[MACE-MPA-0 (machine-learned potential)] W2TeO9 (Cmmm, no. 65): average volume per atom = 15 Å^3/atom
[rev-vdW-DF2] ordered In0.5Ga0.5N (R-3m, no. 166): average volume per atom = 11 Å^3/atom
[DFT (PBE)] NbTaV2O8 (Pm), +0.5% biaxial strain in the (001) plane: average volume per atom = 11 Å^3/atom
[DFT (PBEsol)] Be2CrCo (Fm-3m, no. 225): average volume per atom = 9 Å^3/atom